Computed values

formula; symmetry; case; method; E_f [eV]
InGeS3; -; neutral Ge-on-S antisite (site 3 of 3) in a sheet, 30-atom supercell, elemental reference states; SevenNet-0 (machine-learned potential); 1.16
trigonal GaAl2PSb2; #156; neutral P-on-Sb antisite (next to 3 Al and 1 Ga), 54-atom supercell, elemental reference states; HSE06 hybrid DFT; -0.75